- fluorine incorporated in place of oxygen in an amorphous Ga-Zn-O network (Ga-to-Zn ratio of 2 to 1), mean over sites: HSE06 + transition-state theory with r2SCAN prefactors (remark: a learned potential made the glass; not checked against measurements; a lower hop is often missed; one hop doesn't show how mobile it is) log₁₀(k/s⁻¹) for the lowest-barrier F hop to another site, q = +1, 100 °C -8.1, log₁₀(k/s⁻¹) for the lowest-barrier F hop to another site, q = +1, 250 °C -2.0, log₁₀(k/s⁻¹) for the lowest-barrier F hop to another site, q = +1, 400 °C 1.3